With PBEsol, we obtain for C substituting for N in Sc3AlN2 (space group P63/mmc) (1 in 16) a density of states within about 0.4 eV of the Fermi energy of 0.394 states/eV per atom.
Calculations on neutral v$_\text{Nb}$ (next to 6 Mo, 6 Nb and 2 W) in Nb$_{5}$W$_{2}$Mo$_{5}$ (space group #12) (periodic cell with 36 atoms) with r2SCAN yield a density of states within about 0.4 eV of the Fermi energy of 0.665 states/eV per atom.
Calculations on LiAgAl$_{2}$S$_{4}$ (space group #82) with rSCAN yield a m$_{h}$* (harmonic average over directions) of 1.582 mₑ.
Calculations on MgAg$_{2}$GeO$_{4}$ (space group #82) with PBEsol yield an E$_{form}$ of -1.34 eV per atom.
Calculations on F$_\text{N}$ in wurtzite InN (space group #186) (on 1 of 18 sublattice sites) with WC yield a calculated E$_{LUMO}$ − E$_{HOMO}$ of 0.000 eV.
With r2SCAN+rVV10, we obtain for a neutral K-on-Pb antisite in K2PbHfSe4 (space group P2/m) (32-atom cell, from the pure elements) a formation energy of -0.36 eV.
Calculations on neutral In$_\text{Pd}$ (next to 6 In and 3 U) in UPdIn (space group #157) (27-atom supercell, elemental reference states) with r2SCAN (remark: doubtful: it includes the strain energy of another functional's geometry) yield a formation energy of 1.28 eV.
Calculations on S substituting for P in Mo5B2P (space group Fmmm) (1 in 4) with HSE06 yield an energy of substitution of 1.61 eV.
Calculations on KAgOsCl$_{6}$ (space group #1) with PBEsol yield a length of lattice vector a of 9.338 Å, a b-axis length of 9.348 Å and a c lattice constant of 9.349 Å.
Calculations on PdNi$_{2}$Zn$_{3}$ (space group #123) with PBEsol yield a volume per atom of 12.2 Å³ per atom.
With PBEsol+SOC, we obtain for Sc$_{3}$Mn$_{2}$PdGe$_{3}$ (space group #38) (remark: not the ground state) a net magnetic moment μ of 0.46 μ_B/atom.
With HSE06, we obtain for MgPd$_{2}$As (0 0 1) (space group #62) (t$_{film}$ = 11.2 Å) an E$_{vac}$ − E$_{F}$ of 4.55 eV.
With HSE06, we obtain for Zr$_{3}$IrRh$_{2}$Zn$_{3}$ (space group #189) a calculated energy band gap of 0.00 eV.
With r2SCAN, we obtain for NaTaN2 (space group I-42d) (remark: doubtful) a m$_{h}$* (harmonic average over directions) of 1.353 mₑ.
Calculations on Hf substituting for Mn in Heusler Co2MnGa (space group Fm-3m) (25% Hf) with r2SCAN yield a length of lattice vector a of 5.762 Å, a ⟨d$_{NN}$⟩ (dopant site, 8-fold coordination) of 2.554 Å and a relative variation of the volume per atom of 4.589 %.
Calculations on Zn$_\text{Ga}$ in MgHfRhGa (space group #216) (on 1 of 8 sublattice sites) with r2SCAN yield an energy of substitution of 0.28 eV.